r2SCAN meta-GGA run on BaMn2Ge2 in I4/mmm, spins alternating (100) planes finished: average volume per atom = 22 Å³ per atom